We ran r2SCAN+rVV10 on Rh on As's site in monoclinic As2Se3 (P21/c) (on the 4e site with 3 Se neighbours at a mean 2.42 Å) and found that its d$_{NN}$(Rh–Se) at q = +1 is 2.34 angstrom, its Δr(Rh) from the lattice site, q = +1 is 0.44 angstrom, its d$_{NN}$(Rh–Se) at q = 0 is 2.39 angstrom, its Δr(Rh) from the lattice site, q = 0 is 0.49 angstrom, its d$_{NN}$(Rh–Se) at q = -1 is 2.47 angstrom and its Δr(Rh) from the lattice site, q = -1 is 0.52 angstrom.